Calculations on Pm-3m K3OI(100) on Pcca BiGaO3(001) with r2SCAN+rVV10 with HSE06 band edges yield a ΔE_v (K3OI relative to BiGaO3) of 0.418 eV and a ΔE_c (K3OI relative to BiGaO3) of -0.168 eV. With r2SCAN+rVV10 with HSE06 band edges, we obtain for P42/nmc HfO2(100) on R-3m SrZrN2(10-14) a ΔE_v (HfO2 relative to SrZrN2) of -2.22 eV and a ΔE_c (HfO2 relative to SrZrN2) of 2.93 eV. With HSE06 with spin–orbit coupling, we obtain for InP/In0.625Ga0.375As on InAs0.125P0.875(001) a ΔE_c (In0.625Ga0.375As relative to InP) of -0.384 eV, a ΔE_v (InP relative to In0.625Ga0.375As) of -0.432 eV, a calculated band gap of InP of 1.34 eV and a calculated band gap of In0.625Ga0.375As of 0.527 eV. With r2SCAN+rVV10, we obtain for Fd-3m ZnGa2O4(100) on P42/nmc ZrO2(001) a work of interfacial separation of 2.39 J m⁻², a minimum atom–atom distance between film and substrate of 1.90 Å and a potential step due to the interface dipole of 0.797 eV. Calculations on CdBr2/BiBrTe bilayer with HSE06 with r2SCAN's spin-orbit shift yield a calculated band gap of BiBrTe of 1.41 eV and a calculated band gap of CdBr2 of 4.38 eV. With r2SCAN+rVV10, we obtain for monoclinic CuAl (11-2) on rhombohedral RbLaS2 (10-14) a minimum atom–atom distance between film and substrate of 2.26 Å and a potential step due to the interface dipole of 1.61 eV. Calculations on the cubic Na2Se (111)/cubic InP (110) heterojunction with r2SCAN+rVV10 with HSE06 band edges yield a ΔE_v (Na2Se relative to InP) of -0.720 eV and a ΔE_c (Na2Se relative to InP) of 0.845 eV. Calculations on fcc Al (110) on MAX-phase Zr2InN (10-10), lattice match 3 with r2SCAN+rVV10 yield a work of interfacial separation of 1.41 J m⁻², a minimum atom–atom distance between film and substrate of 2.73 Å and a Φ(Al) − Φ(Zr2InN) of 0.207 eV. Calculations on the cubic ZnSe (111)A/orthorhombic BaSi2O5 (100) heterojunction with r2SCAN+rVV10 with HSE06 band edges yield a ΔE_v (ZnSe relative to BaSi2O5) of 2.39 eV and a ΔE_c (ZnSe relative to BaSi2O5) of -1.95 eV. Calculations on Fm-3m Pd(111) on P63mc CuI(0001)A, fit 3 with r2SCAN+rVV10 yield a minimum atom–atom distance between film and substrate of 2.48 Å and a potential step due to the interface dipole of 0.727 eV. With r2SCAN+rVV10, we obtain for hexagonal YCu5 (10-10) on bcc Cr (100) a work of interfacial separation of 2.79 J m⁻², a minimum atom–atom distance between film and substrate of 2.40 Å and a Φ(YCu5) − Φ(Cr) of 0.542 eV. With HSE06 with spin–orbit coupling, we obtain for Cd0.75Mg0.25Se/In0.125Al0.75Ga0.125As0.0625P0.0625Sb0.875 on GaSb(110) (remark: this method failed a lab check: barrier for electrons) a ΔE_c (In0.125Al0.75Ga0.125As0.0625P0.0625Sb0.875 relative to Cd0.75Mg0.25Se) of 1.02 eV. Calculations on the Sb (01-12)/1L-BiOCl junction with r2SCAN+rVV10 with HSE06 band edges (remark: this method failed a lab check: a barrier's change between two contacts, against spectra) yield a Φ_Bp of 3.74 eV. Calculations on Fm-3m NaCl(100) on P63/mmc Al5C3N(0001) with r2SCAN+rVV10 with HSE06 band edges yield a ΔE_v (NaCl relative to Al5C3N) of -3.10 eV and a ΔE_c (NaCl relative to Al5C3N) of 1.28 eV. With r2SCAN+rVV10, we obtain for tetragonal BaCu2O2 (100) on α-BiNbO4 (010) a work of interfacial separation of 0.949 J m⁻², a minimum atom–atom distance between film and substrate of 1.83 Å and a potential step due to the interface dipole of -0.179 eV. With r2SCAN+rVV10, we obtain for β-TeO3 (11-20) on tetragonal MnO2 (100) a work of interfacial separation of 2.81 J m⁻², a minimum atom–atom distance between film and substrate of 1.86 Å and a potential step due to the interface dipole of 1.29 eV.